First-principles data

compound, symmetry, functional, Re εr at 633 nm wavelength, "optical dielectric constant (imaginary part, 633 nm)"
Ti2Rh5Pt, Pbam, r2SCAN, 0.03, 47
Ca3LaAu4, Im-3m, r2SCAN, -9.1, 9.2
LaAuGe, P6_3mc, r2SCAN, -0.60, 16
Y6Mg23Si, Fm-3m, r2SCAN, -9.4, 23
Pd2Zn3In, P6/mmm, r2SCAN, -2.9, 9.3
Ag6SnBi, Pmm2, r2SCAN, -12, 25
CrNbN, P4/nmm, r2SCAN, 12, 19
CuGa, C2/m, r2SCAN, -14, 28
Y2Ni3P, Fmmm, r2SCAN, -9.3, 21
YbBe2Si2, P4/nmm, r2SCAN, 1.5, 21
Mg2RuGa3, Cmcm, r2SCAN, 6.7, 20
CaPdAu, Imma, r2SCAN, -11, 17
Pd3Cu2B, Cmmm, r2SCAN, -8.7, 18
Au8In2Al, Immm, r2SCAN, -14, 18
IrCu3Zn, P2_1/m, r2SCAN, -4.7, 21
HfFeCo2B, P4/mmm, r2SCAN, 12, 21
Ca2AuIn, P4/mmm, r2SCAN, -7.3, 6.2
RuPdPt2, P4/mmm, r2SCAN, -26, 28
Zr2Fe3Co, R-3m, r2SCAN, -0.82, 26
U3Fe2Ge7, Cmmm, r2SCAN, 2.1, 22
Y8Sb3PTe4, R-3m, r2SCAN+rVV10, 6.2, 4.6
CoAuTe4, C2/m, r2SCAN+rVV10, -7.7, 26
Pb2As2Po5, P-3m1, r2SCAN+rVV10, -43, 27
Ca2CuIn3, Pmm2, r2SCAN, -9.6, 22
PtCu2Zn, P4/mmm, r2SCAN, -13, 20
CaAu2Ga2, I4/mmm, r2SCAN, -15, 16
Ca2Ir3GaGe4, P-4m2, r2SCAN, -7.0, 12
Sc6IrSn2, P-62m, r2SCAN, 3.6, 11
Y2Pt3Ge, R-3m, r2SCAN, -1.6, 15
YZr5N4, C2/m, r2SCAN, -0.10, 18
Zr5In2Ge2, Cmce, r2SCAN, 4.2, 19
Ca2PdGa3, Cm, r2SCAN, -3.8, 20